Formula & Symmetry & Case & Functional & Remark & Result \\
\hline
hafnium zirconate & Pc & Sr$_\text{Hf}$-Ti$_\text{Hf}$ pair, an ordered alloy, in its lowest form at each charge & HSE & the pair may not be bound; the supercell may bias an open shell's anisotropy; its two charges lie on unlike sites or axes; not checked against measurements & Fermi level above E$_V$ at which the stable charge state changes between -3 and -4, for a hydrostatic volume change of -1.5% 5.460 eV; Fermi level above E$_V$ at which the stable charge state changes between -3 and -4, for a hydrostatic volume change of +1.5% 5.280 eV; CTL (-3/-4) referenced to the valence band edge, -2% in-plane biaxial strain on (001) 5.353 eV; ε(-3/-4) − E$_{VBM}$ under [100] uniaxial stress at -1% strain 5.344 eV; ε(-3/-4) − E$_{VBM}$ under [100] uniaxial stress at +1% strain 5.395 eV \\
3C-carborundum & F$\bar{4}$3m & vanadium replacing Si, in its lowest form at each charge & HSE & not checked against measurements & Fermi level above E$_V$ at which the stable charge state changes between +1 and 0, for a hydrostatic volume change of -1.5% 1.220 eV; Fermi level above E$_V$ at which the stable charge state changes between +1 and 0, for a hydrostatic volume change of +1.5% 1.134 eV; defect level (+1/0) above E$_v$ with -2% biaxial strain in the (001) plane, in the energetically preferred orientation 1.110 eV; defect level (+1/0) above E$_v$ with +2% biaxial strain in the (001) plane, in the energetically preferred orientation 0.911 eV; defect level E(+1/0) − E$_v$ in the most stable orientation, uniaxially stressed along [110] to -1% strain 1.112 eV; defect level E(+1/0) − E$_v$ in the most stable orientation, uniaxially stressed along [110] to +1% strain 1.108 eV \\
monoclinic hafnium dioxide & - & N$_\text{O}$-Y$_\text{Hf}$ pair, in its lowest form at each charge & HSE & the supercell may bias an open shell's anisotropy; not checked against measurements & Fermi level above E$_V$ at which the stable charge state changes between +4 and +3, for a hydrostatic volume change of -1.5% 0.635 eV; Fermi level above E$_V$ at which the stable charge state changes between +4 and +3, for a hydrostatic volume change of +1.5% 0.797 eV; CTL (+4/+3) referenced to the valence band edge, -2% in-plane biaxial strain on (001) 0.659 eV; CTL (+4/+3) referenced to the valence band edge, +2% in-plane biaxial strain on (001) 0.860 eV; ε(+4/+3) − E$_{VBM}$ under [100] uniaxial stress at -1% strain 0.727 eV; ε(+4/+3) − E$_{VBM}$ under [100] uniaxial stress at +1% strain 0.687 eV \\